Computed values

PBEsol predicts that Fe_Co (site 1 of 3) in B3Co7 (space group P6_3mc) (1 in 28) has a substitution energy of -0.09 eV.

PET-MAD-S 1.6 (machine-learned potential) predicts that Sc3TaNb2C6 (space group C2/m) has a lowest optical phonon at the zone centre (negative if imaginary) of 127.8 cm⁻¹.

PET-OMat-S (machine-learned potential) gives InTa3 (space group P4/mmm) (remark: without LO-TO splitting) a top optical phonon of 182 cm⁻¹.

r2SCAN+D3(BJ)-ATM gives PdS6Ta2 (space group C2/m) a density of states within about 0.4 eV of the Fermi level of 0.096 states/eV per atom.

SCAN+rVV10 gives the (100) facet of RuTa5 (space group C2/m) (9.7 Å film) a density of states within about 0.2 eV of the Fermi level of 0.929 states/eV per atom.

r2SCAN gives W substituting for Zr in cubic BaZrO3 (space group Pm-3m) (1 in 8) (remark: doubtful) a largest spin moment on one atom of 0.944 μB.

mBEEF predicts that neutral Sc_Mo in CaMoO6Sc2 (space group R3) (40-atom cell, from the pure elements) (remark: doubtful: it includes the strain energy of another functional's geometry) has a defect formation energy of -5.98 eV.

MACE-MPA-0 (machine-learned potential) gives N5Sc6 (space group C2/m) a lowest optical phonon at the zone centre (negative if imaginary) of 198.4 cm⁻¹.

mBEEF gives Ge substituting for Bi in Ag4BiSb (space group F-43m) (1 in 4) a density of states within about 0.4 eV of the Fermi level of 0.390 states/eV per atom.

r2SCAN predicts that Ca_Sr in AgAuSr (space group Pnma) (1 in 8) has a lattice constant a of 7.531 Å, a lattice constant b of 4.715 Å, a lattice constant c of 8.309 Å, a mean distance from the doped site to its 16 nearest neighbours of 3.503 Å and a change in volume per atom of -1.216 %.

PET-OMAD-S (machine-learned potential) predicts that Cd4Mg2S4SeTe (space group Cm) has a bulk modulus of 52 GPa.

PBEsol predicts that BaIn4Sb2 (space group C2/m) has an elastic Debye temperature of 151.6 K.

mBEEF gives the (100) surface of Ru2Co3 (space group C2/m) (7.2 Å film) a density of states within about 0.2 eV of the Fermi level of 0.905 states/eV per atom, a spin polarisation near the Fermi level of -3.46 % and a largest spin moment on one atom of 2.022 μB.

r2SCAN gives Pt_Ag (next to 11 Ag and 1 As) in Ag8As (space group I4/mmm) (1 in 24) a lattice constant a of 8.653 Å, a lattice constant c of 4.180 Å, a mean distance from the doped site to its 12 nearest neighbours of 2.883 Å and a change in volume per atom of -0.460 %.

MACE-MPA-0 (machine-learned potential) gives neutral V_O (next to 3 In and 1 Mg) in CdIn4MgO8 (space group R3m) (28-atom cell, from the pure elements) a defect formation energy of 4.58 eV.

BEEF-vdW gives the (010) surface of CoCu2Al (space group C2/m) (8.1 Å film) a density of states within about 0.2 eV of the Fermi level of 0.561 states/eV per atom, a spin polarisation near the Fermi level of -27.24 % and a largest spin moment on one atom of 1.570 μB.